At the PET-OMat-S (machine-learned potential) level, Au4Ni3 [I4/mmm] shows a minimum optical phonon frequency ω_min at the Γ point (imaginary modes negative) of 44.24 cm-1.
At the DFT (r2SCAN) level, Ag2O4SiZn [Pc] (+0.8% biaxial strain in the (001) plane) shows a strain energy of 0.458 meV per atom and an average in-plane stress (tensile positive) of 0.890 GPa.
In the lab, SiC (3C, F-43m) shows a smallest direct gap of 6.0 eV (298 K). According to hybrid DFT (HSE06), 6H-SiC [P63mc] (started as P63mc (form 1)) has a calculated minimum direct band gap of 4.124 eV.
According to DFT (r2SCAN), CoPd3 [Pmmn] (spins up-up-down-down) has a calculated electronic band gap of 0.0 eV.
According to DFT (r2SCAN), As4B2GaIn [P1] (+1.5% biaxial strain in the (001) plane) has a strain energy of 4.257 meV per atom and an average in-plane stress (tensile positive) of 2.349 GPa.
At the MACE-MPA-0 (machine-learned potential) level, AgO8P3 [C2/m] shows a minimum optical phonon frequency ω_min at the Γ point (imaginary modes negative) of -45.60 cm-1.
According to hybrid DFT (HSE06), C4NV4W [R-3m] has a near-Fermi-level density of states (DOS, window half-width ≈ 0.2 eV) of 0.387 states/eV per atom.
According to optB88-vdW, Hf3S8Zr [R-3m] has a hole effective mass mh* harmonically averaged over directions of 0.359 m0.
According to DFT (r2SCAN), Al4As3Ga4P5 [Pmm2] has a formation energy of -0.6 eV atom⁻¹.
At the DFT (r2SCAN) level, Li2PbMnCl6 [P-1] (spins 120° spiral) shows a highest spin magnetic moment among all atomic sites of 4.440 μB and an energy relative to the ferromagnetically initialized state of -1.389 meV per Mn atom.
According to HSE06+D3(BJ), Ta2Re2S5Te3 [P3m1] has a calculated electronic band gap of 0.0 eV.
According to MN12-SX, Al4Cu2NiRh [Amm2] has a calculated electronic band gap of 0.0 eV.
According to PBEsol+U, Li2MnCl4 [I-42m] (spins parallel) has a net magnetization of 0.7 μB per atom.
According to hybrid DFT (HSE06), Mo7Ni [Im-3m] has an atomic volume of 15 Å³/atom.
At the MACE-MPA-0 (machine-learned potential) level, LaNi4Al2 [I4/mmm] shows a c44 of 46.85 GPa, a Poisson's ratio (Voigt–Reuss–Hill average) of 0.315, a longitudinal wave speed cL in a polycrystal of 4.961 km/s, a S-wave velocity of the polycrystalline material of 2.580 km/s and a Debye characteristic temperature from elastic data of 350.9 K.
According to vdW-DF-C09, Se6Sn2V [C2/m] has a net magnetization of 0.1 μB per atom.